Simulation summary

When Ni₃Cr (space group Pmmm, No. 47) (+1.5% isotropic strain within the (001) plane) is calculated with optB86b-vdW, the mean Fermi velocity is 2.436 10⁵ m/s and the largest spin moment on one atom is 0.000 μB.
When ZnHg₂PbSe₄ (space group R3m, No. 160) is calculated with PET-OMAD-S (machine-learned potential), the volume is 29.0 Å³ per atom.